cubic InNbTi₂ (Fm3̄m) / DFT-r2SCAN / energy of formation: -0.2 eV/atom
V3MoSi2 (Cmmm) / DFT-HSE06 / density of states within about 0.2 eV of the Fermi level: 0.534 states/eV per atom